Calculated properties

At the DFT (PBE) level, K2CuAs (Cmcm) (remark: without LO-TO splitting) shows a highest-frequency Γ mode without LO–TO splitting of 264 1/cm.

At the DFT-LDA level, Au2 Ge2 Te5 (P-3m1, trigonal) (remark: doubtful) shows a near-Fermi-level density of states (DOS, window half-width ≈ 0.2 eV) of 0.438 states/eV per atom.

According to vdW-DF-C09, a sheet of WHfSe4 has a WF of 5.78 eV.

According to DFT (PBEsol), C15 CaAl2 (Fd-3m) (at 1.5 GPa) has a lattice parameter a of 7.880 Å, a volumetric mass density of 2.553 g cm⁻³, an average nearest-neighbor distance of 2.946 Å, a shortest bond length from Ca to its first coordination sphere of 3.267 Å, a distance from Ca to its farthest first-shell neighbor of 3.412 Å and a relative change in volume ΔV/V$_{0}$ of -2.361 %. Experiment gives CaAl2 (Fd-3m) at ambient pressure a density of 2.405 g/cm³ (X-ray density). Experiment gives CaAl2 (MgCu2 type, Fd-3m) at ambient pressure a = 8.035 Å.